We ran DD-PBE0 on HSE06 geometries on the complex formed by oxygen at the nitrogen position and a gallium vacancy in wurtzite GaN (space group P6_3mc, hexagonal) (charge +1, spin 3/2, about Cs symmetry, nucleus: Ga with 4 N at 1.93 to 1.95 Å, 1.94 Å from the atom with the most spin, mean of 2 alike) (remark: a state with opposed spins is lower; the ground state is unsure; the isotropic part lacks core polarization) and found that its A_iso(⁶⁹Ga) is -32.7 MHz and its dipolar hyperfine coupling T(⁶⁹Ga) (A∥ = A_iso + 2T) is 0.34 MHz.